compound  system  theory  result
HfO₂ in the antipolar orthorhombic phase, space group Pbca (No. 61)  in-plane cell vectors of the polar phase's (001) plane scaled by -1% biaxial strain, own orientation of lowest energy  r²SCAN+rVV10  mean Bader charge of Hf 2.73 e; mean Bader charge of O -1.36 e
orthorhombic Pca2₁ Hf₀.₅Zr₀.₅O₂  (011) layer biaxially strained by +3%, one Hf₁₆Zr₁₆O₆₄ quasirandom cell, no configurational averaging  r²SCAN+rVV10  mean Bader charge of Hf 2.73 e; mean Bader charge of Zr 2.69 e; mean Bader charge of O -1.36 e